Calculated properties

Within PBE, orthorhombic Ti2NbN3 (Immm) (remark: doubtful: it includes the strain energy of another functional's geometry) is found to have a ΔH_f of -1.53 eV/atom.

Within LDA, triclinic CsKAs2F12 (P-1) (remark: doubtful: it includes the strain energy of another functional's geometry) is found to have a ΔH_f of -2.58 eV/atom.

monoclinic PtPdCo2Si2Ge2 (Pm) was studied in PBE, where its mass density equals 9.080 g/cm^3, its average nearest-neighbor distance equals 2.360 Å, its lattice constant a equals 5.381 Å, its unit-cell parameter b equals 3.490 Å, its c equals 6.047 Å and its conventional-cell β equals 90.90 °.

rhombohedral Ta4VC5 (R-3m) was studied in PBE, where its density of states within about 0.4 eV of the Fermi energy equals 0.386 states/eV per atom.

Within PBE, N_O (site 5 of 5) in monoclinic Y2O3 (1 in 18) is found to have a M_tot per cell of 1 Bohr magnetons and a max. atomic spin moment m_s of 0.654 Bohr magnetons.

Within PBE, orthorhombic MgZn2O3 (Imm2) is found to have a ΔH_f of -1.84 eV/atom.

Within PET-OMat-S+D3(BJ) (machine-learned potential), Sn substituting for In in ScZnInO4 (R3m) (1 in 4) is found to have a substitution energy E_sub of 0.50 eV.

a (11-20)-oriented trigonal Ru2PtNi surface (P3m1) (6.7 Å film) was studied in LDA, where its density of states within about 0.2 eV of the Fermi energy equals 1.467 states/eV per atom.

Within r²SCAN, a thin (110)-oriented layer of Ra (about 11 Å thick) is found to have an electron work function of 2.31 eV.

Within LDA, MnP-type NiSi is found to have a density of states within about 0.2 eV of the Fermi energy of 0.258 states/eV per atom.

Within r²SCAN, a (11-20)-oriented rhombohedral In2PAs surface (R3m) (6.4 Å film) is found to have a conduction band minimum below the vacuum level of 4.42 eV.

tetragonal HfVSi (P4/nmm) was studied in PBEsol, where its density of states within about 0.4 eV of the Fermi energy equals 0.479 states/eV per atom.

Within PBEsol, orthorhombic Rb2SnBr3I3 (Fmm2) (remark: doubtful: the gap is so narrow that the bands may be inverted) is found to have a CBM effective mass of 0.21 m_e.

YScAl2N4 (Pmmm) was studied in HSEsol (remark: doubtful: it includes the strain energy of another functional's geometry), where its energy relative to the composition-weighted average of YSc3N4 and YAl3N4 in their Pmmm forms equals 157.6 meV per atom.

rhombohedral Sb2SSeTe (R3m) was studied in PBE+D3(BJ), where its lattice constant a equals 4.060 Å and its c equals 28.29 Å.

Within revPBE, a sheet of HfSn2S6 is found to have a CBM effective mass of 0.35 m_e.